Computed values

Crystal & Case & Theory & Remark & Initial-state Al 2p binding-energy shift from the perfect crystal (mean over 2 atoms 1.8 Å from the defect's centre) [eV] & Initial-state Al 2p binding-energy shift from the perfect crystal (mean over 2 atoms 1.9 Å from the defect's centre) [eV] \\
\hline
alpha-Al$_2$O$_3$ & nitrogen substitutional on oxygen, charge -1 & r²SCAN & such values missed their lab check, which had only other elements & -1.08 & -1.02 \\